First-principles data

Mg3Hf3NiPd5 (No. 35), at 8 GPa by vdW-DF3-opt2 => mean density of states in a window of roughly ±0.4 eV centred on EF 0.610 states/eV per atom